Calculated properties

## Hf2 N2 Ti1 (space group C2/m), (001)-oriented surface, 22.5 Å thick
MS1 results
remark: doubtful: it includes the strain energy of another functional's geometry
surface energy: 2.40 J/m²

## C1 Ga1 V2 (space group P63/mmc), (10-10)-oriented surface, 7.5 Å thick
PET-OMat-S (machine-learned potential) results
surface energy: 2.76 J/m²

## Sn1 V2 (space group I4/mmm), (101)-oriented surface, 9.1 Å thick
DFT (r2SCAN) results
remark: doubtful
surface energy: 1.65 J/m²

## Cs2 Ni3 S4 (space group Fmmm), (110)-oriented surface, 5.0 Å thick
r2SCAN+rVV10 results
remark: doubtful: it includes the strain energy of another functional's geometry
surface energy: 0.79 J/m²

## Ag2 Al2 Sr1 (space group I4/mmm), (100)-oriented surface, 6.5 Å thick
DFT (LDA) results
remark: doubtful: it includes the strain energy of another functional's geometry
surface energy: 1.02 J/m²

## B1 Nb2 Ru6 (space group Fm-3m), (111)-oriented surface, 18.2 Å thick
HSE12 results
remark: doubtful: it includes the strain energy of another functional's geometry
surface energy: 3.08 J/m²

## Bi1 Pd2 Sr1 (space group Pna21), (010)-oriented surface, 9.7 Å thick
PET-OMAD-S (machine-learned potential) results
surface energy: 0.78 J/m²

## As4 Ga1 In3 (space group P3m1), (11-20)-oriented surface, 4.2 Å thick
r2SCAN+D4 results
surface energy: 0.52 J/m²

## Mo4 Ta1 Ti2 W2 (space group C2/m), (001)-oriented surface, 6.7 Å thick
r2SCAN+SOC results
remark: doubtful: it includes the strain energy of another functional's geometry
surface energy: 2.76 J/m²

## Hf1 Pd2 Si2 (space group I4/mmm), (100)-oriented surface, 3.9 Å thick
DFT (r2SCAN) results
surface energy: 1.67 J/m²

## Ag1 Al1 Zr1 (space group Cmcm), (100)-oriented surface, 9.3 Å thick
DFT (LDA) results
remark: doubtful: it includes the strain energy of another functional's geometry
surface energy: 1.90 J/m²

## Mo1 Nb2 W2 (space group Fmm2), (010)-oriented surface, 6.8 Å thick
PET-OMAD-S (machine-learned potential) results
surface energy: 2.87 J/m²

## Hg1 O2 Rb2 (space group I4/mmm), (110)-oriented surface, 8.7 Å thick
hybrid DFT (HSE06) results
surface energy: 0.15 J/m²

## Hf5 Mo1 Ru4 (space group P4/mmm), (110)-oriented surface, 4.5 Å thick
DFT (r2SCAN) results
surface energy: 2.29 J/m²

## Mo3 N2 (space group R-3m), (10-11)-oriented surface, 7.3 Å thick
mBEEF results
remark: doubtful: it includes the strain energy of another functional's geometry
surface energy: 2.48 J/m²

## KNi2Sb2P2 (space group Immm), (100) surface, 6.3 Å film
DFT (r2SCAN) results
surface energy: 0.77 J/m²

## Mg1 Pb2 Se3 (space group P-3m1), (10-10)-oriented surface, 3.6 Å thick
DFT-PBEsol results
surface energy: 0.51 J/m²

## zirconium dibromide (space group R-3), (10-11)-oriented surface, 14.5 Å thick
HSEsol+SOC results
remark: doubtful: it includes the strain energy of another functional's geometry
surface energy: -0.08 J/m²

## Cd1 Mg1 Te5 Zn3 (space group Imm2), (100)-oriented surface, 8.8 Å thick
MS0 results
remark: doubtful: it includes the strain energy of another functional's geometry
surface energy: 0.29 J/m²

## Ge1 Hf1 O8 Si2 (space group Cmm2), (100)-oriented surface, 9.2 Å thick
DFT (r2SCAN) results
surface energy: 1.20 J/m²

## H4 K2 Pt1 (space group P42/mnm), (100)-oriented surface, 11.1 Å thick
PET-MAD-S 1.6+D3(BJ) (machine-learned potential) results
surface energy: 0.34 J/m²

## La1 Nb1 Si3 (space group P63/mmc), (11-20)-oriented surface, 9.3 Å thick
PET-MAD-S 1.6 (machine-learned potential) results
surface energy: 1.63 J/m²

## Ge1 O4 Si1 (space group P21/c), (001)-oriented surface, 4.7 Å thick
SevenNet-l3i5+D3(BJ) (machine-learned potential) results
surface energy: 1.23 J/m²

## MgNi6In5 (space group C2/m), (100) surface, 6.5 Å film
r2SCAN+rVV10 results
remark: doubtful: it includes the strain energy of another functional's geometry
surface energy: 1.33 J/m²